First-principles data

At the r²SCAN level, UAu2 intermetallic (space group P6/mmm) shows an energy of formation of -0.5 eV per atom.

At the r²SCAN+rVV10 level, I2Te2U (space group C2/m) shows an energy of formation of -0.9 eV per atom.

At the PBE level, V2MoB6 (vanadium molybdenum boride) (space group R-3m) shows an energy of formation of -0.6 eV per atom.

At the r²SCAN level, K2Pt3Au intermetallic (space group Cmcm) shows an energy of formation of -0.2 eV per atom.

According to r²SCAN, NaAu3 intermetallic (space group R-3m) has an energy of formation of -0.3 eV per atom.

At the r²SCAN level, NbOs2 intermetallic (space group P6_3/mmc) shows an energy of formation of 0.1 eV per atom.

At the HSE06 level, Lu2O3 (space group R-3c) shows an energy of formation of -3.6 eV per atom. Experimentally, Lu2O3 (Ia-3) has a formation enthalpy of -1878.2 kJ/mol (298.15 K).

According to r²SCAN+U, gadolinium titanium niobate (space group P2_1/c) has an energy of formation of -3.4 eV per atom.

At the r²SCAN level, Cs4Cu4S5 (cesium copper sulfide) (space group Cmmm) shows an energy of formation of -0.8 eV per atom.

According to PBE+U, NaV2F6 (sodium vanadium fluoride) (space group P4/n) has an energy of formation of -3.1 eV per atom.

According to PBE, lithium fluoride has an energy of formation of -2.9 eV per atom. Measurements on it find a formation enthalpy of -3.192 eV/atom (298 K).

At the r²SCAN+rVV10 level, Zr2TiI6 (zirconium titanium iodide) (space group P2_1/m) shows an energy of formation of -1.0 eV per atom.